Calculated properties

| crystal | case | functional | remark | result |
|---|---|---|---|---|
| gas-phase protolysis Pt(MeCp)(CH3)3 + CH3CH2OH → Pt(CH3CH2O)(MeCp)(CH3)2 + CH4 | - | r²SCAN-D4//ωB97X-D3(BJ) | the same calculation in ωB97M-V missed its lab check on activation energies | activation enthalpy ΔH‡ at 298 K for the singlet pathway from isolated reactants 140.6 kJ/mol |
| the gas-phase ligand exchange Sn(CH3)Cl3 + Al(CH3)3 → Sn(CH3)2Cl2 + Al(CH3)2Cl | - | PW6B95-D3(BJ)//ωB97X-D3(BJ) | not checked against measurements | activation enthalpy ΔH‡ at 298 K for the singlet pathway from isolated reactants -6.3 kJ/mol |
| GeCl$_3$CH$_2$CH$_3$ + Zn(C$_2$H$_5$)$_2$ → GeCl$_2$(CH$_2$CH$_3$)$_2$ + Zn(C$_2$H$_5$)Cl (gas-phase ligand exchange) | - | PW6B95-D3(BJ)//ωB97X-D3(BJ) | not checked against measurements | activation enthalpy ΔH‡ at 298 K for the singlet pathway from isolated reactants 56.3 kJ/mol |
| the gas-phase protolysis WO(OH)3F + H2O → WO(OH)4 + HF | - | ωB97M-V//ωB97X-D3(BJ) | this method missed its lab check on activation energies; the saddle lies below the separated products | activation enthalpy ΔH‡ at 298 K for the singlet pathway from isolated reactants 9.8 kJ/mol |
| reaction of WH$_2$(O)Cl$_2$ with H$_2$ to form WH$_3$(O)Cl and HCl in the gas phase | - | CCSD(T)//ωB97X-D3(BJ) (ωB97X-V for some structures) | the same calculation in ωB97M-V missed its lab check on activation energies; its basis overbinds saddles with such heavy atoms, so the barrier is probably too low | activation enthalpy ΔH‡ at 298 K for the singlet pathway from isolated reactants 108.3 kJ/mol |
| the gas-phase abstraction WOF4 + SiH3 → WOF3 + SiH3F | - | ωB97M-V//ωB97X-D3(BJ) | this method missed its lab check on activation energies; a lower saddle may exist; strong spin-orbit coupling is left out | Δ‡H at 298 K (doublet PES, referenced to separated reactants) 18.6 kJ/mol |
| reaction of SiCl$_4$ with CH$_3$SH to form SiCl$_3$SCH$_3$ and HCl in the gas phase | - | PW6B95-D3(BJ)//ωB97X-D3(BJ) | the same calculation in ωB97M-V missed its lab check on activation energies | activation enthalpy ΔH‡ at 298 K for the singlet pathway from isolated reactants 120.5 kJ/mol |
| RuHF$_4$ + SiH$_4$ → RuH$_2$F$_3$ + SiH$_3$F (gas-phase ligand exchange) | - | r²SCAN-D4//ωB97X-D3(BJ) | not checked against measurements | enthalpy change from separated reactants to the quartet-path TS at 298 K 34.7 kJ/mol |
| WOF$_4$ + Ga(CH$_3$)$_3$ → WO(CH$_3$)F$_3$ + Ga(CH$_3$)$_2$F (gas-phase ligand exchange) | - | ωB97M-V//ωB97X-D3(BJ) | not checked against measurements; a lower saddle may exist | activation enthalpy ΔH‡ at 298 K for the singlet pathway from isolated reactants 10.6 kJ/mol |
| gas-phase reaction Hf(CH3O)(MeCp)2(CH3) + HOSiH2OSiH2OH → Hf(OSiH2OSiH2OH)(MeCp)2(CH3) + CH3OH | path: proton relay through the neighboring OH; second reactant: a molecular model of a pair of neighbouring silanols; surface modeled: silica | PW6B95-D3(BJ)//ωB97X-D3(BJ) | not checked against measurements; the direct proton transfer may be lower | activation enthalpy ΔH‡ at 298 K for the singlet pathway from isolated reactants -11.4 kJ/mol |
| the gas-phase abstraction Rh(MeCp)(chd) + F → Rh(cyclo[CH2CHCHCHCHCH])(MeCp) + HF | chd: 1,3-cyclohexadiene | PW6B95-D3(BJ)//ωB97X-D3(BJ) | the same calculation in ωB97M-V missed its lab check on activation energies | Δ‡H at 298 K (doublet PES, referenced to separated reactants) -162.8 kJ/mol |
| Al(CH$_3$)$_2$Cl + BCl$_3$ → Al(CH$_3$)Cl$_2$ + BCl$_2$CH$_3$ (gas-phase ligand exchange) | - | r²SCAN-D4//ωB97X-D3(BJ) | not checked against measurements | activation enthalpy ΔH‡ at 298 K for the singlet pathway from isolated reactants 4.4 kJ/mol |